crystal  space group  system  functional  remark  ħω_p of the lowest plasmon (most conductive polarisation or polarisation average) [eV]
Cu2Se2Te  #12  wavelength: 555, thickness: 200  PBEsol, for the best-conducting or the mean polarisation  above a zero of ε1 at 0.88 eV that is too damped to count  17.69
HoAu3Al7  R-3c  wavelength: 633, thickness: 10  PBEsol, for the best-conducting or the mean polarisation  above a zero of ε1 at 0.69 eV that is too damped to count  15.09
tantalum rhodium germanide (TaRhGe)  #62  -  r²SCAN, for the best-conducting or the mean polarisation  above a zero of ε1 at 0.15 eV that is too damped to count  21.83
magnesium palladium silicide (MgPd2Si)  #225  -  r²SCAN, for the best-conducting or the mean polarisation  above a zero of ε1 at 2.34 eV that is too damped to count  17.23
Pt-Mn-Al compound Pt2MnAl  #139  -  r²SCAN, for the best-conducting or the mean polarisation  above a zero of ε1 at 3.72 eV that is too damped to count  17.55
lanthanum copper silicide (LaCuSi)  #194  wavelength: 633, thickness: 10  PBEsol, for the best-conducting or the mean polarisation  above a zero of ε1 at 0.65 eV that is too damped to count  13.06
calcium zinc germanide (Ca3Zn4Ge4)  #71  -  r²SCAN, for the best-conducting or the mean polarisation  above a zero of ε1 at 0.67 eV that is too damped to count  14.56
Sc-Ga compound Sc11Ga10  #139  -  r²SCAN, for the best-conducting or the mean polarisation  above a zero of ε1 at 0.63 eV that is too damped to count  14.21